Calculated properties

r2SCAN gives an O atom (bonded to 3 In and 1 Zn; 3.94 Å from the defect) at an O vacancy with one H 2.4 Å away (charge -1; as H on metal; the missing O was bonded to 1 In and 2 Zn; the metals nearest to the vacant site are Zn at 1.5 Å, Zn at 1.6 Å, In at 2.4 Å, Zn at 2.8 Å and Zn at 2.9 Å) in a-InGaZnO (In:Ga:Zn = 5:1:6) (remark: not checked against measurements; a learned potential made the glass; it may ionize in a larger cell; metals trap two of the electrons, and in HSE06 such forms are almost never as stable as charge +1; without the cell's charged background, about 0.2 eV higher per unit of positive charge; with the core hole its sign may differ) an initial-state contribution to the O 1s binding energy shift from the average over O atoms in the defect-free film of 0.07 eV and an initial-state O 1s core-level shift (CLS) from the same atom's binding energy in the pristine structure of 0.11 eV.
r²SCAN+rVV10 predicts that low-quartz SiO2(0001), initially bare with surface Si-O-Si linkages, after 3.5 O per square nanometer are each substituted with 2 Cl (1.44 nm² cell) (remark: a rebuilt layer, which a real surface needn't reach) has a number of back bonds broken in the simulation cell of 13.
r²SCAN ΔSCF on r²SCAN+rVV10 geometries gives a C atom (in C2H6In; bonded to 3 H and In; one of 2 alike) of the adsorbed product of the step O-H* + InMe3 → O-InMe2* + CH4 on dimerized Ge(100) (2×1) fully covered by OH/H pairs, one per dimer, with the OH groups in line along one side of the row (coverage 0.78 per nm²) (remark: not checked against measurements; the product may have lower forms) a C 1s binding energy shift with respect to C bound to 3 H and one In in gaseous trimethylindium of -0.96 eV, an initial-state effect on the C 1s CLBE shift, referenced to C bonded to 3 H and In in InMe3 vapor of 0.37 eV and a final-state contribution to the C 1s core-level shift vs. C bonded to 3 H and In in gas-phase InMe3 of -1.33 eV.
r²SCAN+rVV10 predicts that an SnS-type monolayer of PbGeSe2 (Ge and Se above, Pb and Se below) (lowest form kept from a search in a 2×2 cell, on the polar form's lattice, space group P1) (remark: not checked against measurements; only roughly relaxed, and may have returned to the polar or another known form) has a relative energy E_rel with the polar configuration as reference of -12.00 meV per 4-atom cell, a magnitude of the dipole potential step across it of 1.12 V and a distance between the top and bottom atomic planes of 2.80 angstrom.
PBEsol on r²SCAN+rVV10 geometries predicts that a short-circuited Pt(111)/wurtzite Al0.67Sc0.33N(0001)/Pt(111) capacitor (8 cation planes thick, ordered alloy with zigzag chains of the rarer cation, fcc Pt strained to fit the film, abrupt single-domain model, with Ti in place of the metal of the electrode's first plane at its top interface, polarized toward the top interface) (remark: not checked against measurements; an electrode reconstructed) has a ΔΦ_Bn at the top interface vs. the unmodified interface of -1.28 eV.
r²SCAN ΔSCF on HSE06 geometries predicts that a Ga atom (bonded to 4 O at 1.83 to 1.87 Å; 2.6 Å from the defect's centre; 6.1 Å into the amorphous In3GaZn2O8 from the interface) at an O vacancy (charge 0; 6.8 Å into the amorphous In3GaZn2O8 from the interface) in a stack of all-amorphous Al2O3-on-In3GaZn2O8 stack (remark: atoms' shifts narrowly missed their lab check; one small model of the interface; includes a wider rearrangement of the stack; atoms move off their sites) has a Ga 2p BE shift (reference: mean peak position inside the amorphous In3GaZn2O8, defect absent) of -0.39 eV.
HSE06 gives an Au_{Y} center in monoclinic YAl3N4 (space group Cm, monoclinic) (an ordered alloy, with the pure elements as reservoirs) (remark: a hybrid suits this metal reservoir poorly; not checked against measurements) a defect formation energy at mid-gap of 6.32 eV, a thermodynamically stable charge state at E_F = E_VBM + E_g/2 of -1 e, an E_form at the VBM (q = +2) of 4.38 eV, an E_form at the VBM (q = 0) of 6.62 eV, an E_form at the VBM (q = -1) of 8.18 eV and an E_form at the VBM (q = -2) of 10.57 eV.
LAK with a full core hole on r²SCAN geometries predicts that an O atom (of a hydroxyl; neighbours Ga at 1.86 Å (which has 4 O), Zn at 1.93 Å (4 O); H at 1.001 Å; 1.0 Å from the defect) at interstitial H (charge +1; as a hydroxyl; nearest metals Zn at 2.3 Å, Ga at 2.4 Å, Zn at 2.6 Å, Zn at 2.8 Å and Ga at 3.1 Å) in amorphous Ga-Zn oxide (Ga:Zn = 2:1) (remark: such values missed their lab check; a learned potential made the glass) has an O K-edge XANES onset shift (same atom, with defect minus without) of 1.65 eV and an O K-edge XAS centroid shift vs. the same atom in the defect-free structure of 1.25 eV.
RPBE//rev-vdW-DF2 predicts that CH2CHCH adsorbed on Rh(100) (remark: the same calculation in rev-vdW-DF2 missed its lab check) has an energy of formation from CH4(g) and H2(g) of 3.18 eV.
HSE06 ΔSCF on r²SCAN+rVV10 geometries gives a surface Si atom (bonded to 3 N, and to Cl of the adsorbate; 0.1 Å above the adsorbate-free surface's top heavy atom) beside intact adsorbed HCl on adsorbate-free β-Si3N4(10-10) (coverage 0.76 per nm²) (remark: its lab check passed, but had no case like this; at best metastable, as a reacted form is lower) a Si 2p3/2 core-level binding energy (CLBE, from the surface's pre-adsorption vacuum level, aligned to one measured peak) of 108.50 eV and a Si 2p3/2 relative binding energy (substrate line set to zero) of 1.07 eV.
PBE0-D3(BJ)/SMD//B3LYP-D4 with 12 explicit outer waters gives the ligand exchange [TeO(OH)2(H2O)2] + C6H6O2 → [Te(C6H4O2)(OH)2(H2O)] + 2 H2O in water (ligand, in any protonation state: catecholate) (remark: not checked against measurements, and ωB97M-V/SMD's mean absolute error on binding constants is 2.5 log units) a common logarithm of the reaction equilibrium constant at 25 °C of 0.4.
binary-encounter-Bethe (BEB) theory on G0W0 levels//ωB97X-D3(BJ) gives gaseous As(CF3) (name: (trifluoromethyl)arsenic) (remark: not checked against measurements) an electron-impact TICS at 12 eV of 0.340 Å², an electron-impact TICS at 15 eV of 1.03 Å², an electron-impact TICS at 20 eV of 2.40 Å², an electron-impact TICS at 30 eV of 5.00 Å², an electron-impact TICS at 50 eV of 7.46 Å² and an electron-impact TICS at 70 eV of 8.30 Å².